SiH2CH3 adsorbate on a Mo/Si-terminated (110) slab of tetragonal MoSi2 by rev-vdW-DF2 -> net Bader charge on the adsorbate -0.15 e, work function change on adsorption (one adsorbate per 1.25 nm²) -0.13 eV, highest harmonic wavenumber of the adsorbate 3020 cm-1
gaseous ZrCpH2⁺, cation of: (cyclopentadienyl)dihydridozirconium by ωB97M-V//ωB97X-D3(BJ) -> ground-state spin multiplicity 1
pristine W(110), pinacolborane adsorbed, 1.13 nm² supercell, gas pressure 10 Pa by transition-state theory on r2SCAN+rVV10 -> log10 of the equilibrium fractional coverage by the intact molecule, ignoring reactions (250 °C) 0.0
Rh (Fm-3m), substrate-free layer, 0.67 nm thick, parallel to the (110) plane, 5 atomic layers thick, top surface covered by an ordered chlorine overlayer at 9.8 atoms nm⁻², T = 300 K, current ∥ [001] by PBEsol on rescaled r2SCAN geometries (remark: not checked against measurements; functionals differ widely on its moments; the adsorbed atoms are so close that they probably repel and overlap) -> ballistic conductance per width 12.0 G₀/nm, ballistic conductance per cross-sectional area 1.39 ×10¹⁵ S/m², ratio to the bulk's ballistic conductance per area 0.583, ratio to the bulk's conductivity (at the same constant relaxation time) 0.270, ratio to the clean film's ballistic conductance (along the same crystal direction) 0.884